TiZr2HfSi8 [Amm2] | PET-OMAD-S (machine-learned potential) | VRH shear modulus G: 93.19 GPa | isotropic Young's modulus in the Voigt–Reuss–Hill (VRH) scheme: 225.5 GPa | Poisson's ratio from the Hill-averaged bulk and shear moduli: 0.210 | isotropic aggregate VP: 6.725 km/s | transverse sound velocity vt of the polycrystalline aggregate: 4.076 km/s | Debye temperature (elastic): 536.4 K
FePd [R-3m] | EAM (force field) | VRH shear modulus G: 52.84 GPa | isotropic Young's modulus in the Voigt–Reuss–Hill (VRH) scheme: 143.8 GPa | elastic stiffness constant C11: 269.6 GPa | elastic stiffness constant C12: 135.7 GPa | elastic stiffness constant C13: 113.7 GPa | elastic stiffness constant C33: 282.3 GPa
CdBa3F8 [Pm-3m] | PET-MAD-S 1.6 (machine-learned potential) | VRH shear modulus G: 21.51 GPa | isotropic Young's modulus in the Voigt–Reuss–Hill (VRH) scheme: 58.28 GPa | elastic stiffness constant C11: 107.8 GPa | elastic stiffness constant C12: 46.34 GPa | elastic stiffness constant C44: 16.89 GPa | Poisson's ratio from the Hill-averaged bulk and shear moduli: 0.355
CuCNTe [R3m] | MACE-MPA-0 (machine-learned potential) | VRH shear modulus G: 11.66 GPa | isotropic Young's modulus in the Voigt–Reuss–Hill (VRH) scheme: 31.82 GPa | elastic stiffness constant C11: 41.94 GPa | elastic stiffness constant C12: 25.77 GPa | elastic stiffness constant C13: 33.39 GPa | elastic stiffness constant C33: 129.7 GPa